Calculated properties

Ca3Si2P4 (P21/c) | r²SCAN | elastic stiffness C46 7.3 GPa
chromium tetraphosphide (Cc) | r²SCAN | elastic stiffness C46 3.8 GPa
NiRh6Zn (C2/m) | r²SCAN | elastic stiffness C44 151 GPa | elastic stiffness C55 104 GPa | elastic stiffness C66 150 GPa | elastic stiffness C15 -30.6 GPa | elastic stiffness C25 -3.1 GPa | elastic stiffness C35 34.9 GPa
Sc2Zr intermetallic (C2/m) | r²SCAN | elastic stiffness C44 41.3 GPa | elastic stiffness C55 44.3 GPa | elastic stiffness C66 39.7 GPa | elastic stiffness C15 0.4 GPa | elastic stiffness C25 2.2 GPa | elastic stiffness C35 2.2 GPa